DFT results

In3Al2Sb5 in R3m; HSE06 hybrid DFT; computed E_g^dir: 0.910 eV
Cd4HgO5(001) in I4/m, slab thickness = 9.4 Å; r2SCAN meta-GGA; mean nearest-neighbour (NN) spacing: 2.329 angstrom; slab thickness between the outermost nuclei: 7.265 angstrom; shortest interatomic distance: 2.311 angstrom
Co4Ag4Cu3Ru in Cm; r2SCAN meta-GGA; magnetization M: 0.77 Bohr magnetons per atom
HfFe2Ge in Fm-3m; MACE-MPA-0 (machine-learned potential); incompressibility: 203 GPa
UOSe in P4/nmm, neutral interstitial Li atom, 24 atoms per supercell, pure elements as reference; r2SCAN meta-GGA (remark: doubtful: it includes the strain energy of another functional's geometry); formation enthalpy: -4.51 eV
Hf3Ti7Ga3Sb3 in P-62m; r2SCAN meta-GGA; density of states within about 0.4 eV of the Fermi energy: 0.684 states/eV per atom
FePt2Ni5 in Cmmm, neutral antisite Pt on the Ni sublattice (site 1 of 3), 32-atom host supercell; GGA-PBEsol; density of states within about 0.4 eV of the Fermi energy: 1.254 states/eV per atom; spin polarization near the Fermi level: -36.94 %; net spin magnetic moment per cell: 25.98 Bohr magnetons; maximum site-projected spin moment: 2.910 Bohr magnetons
NbRu5Al4(110) in P4/mmm, slab thickness = 8.6 Å; HSEsol+SOC; workfunction: 4.80 eV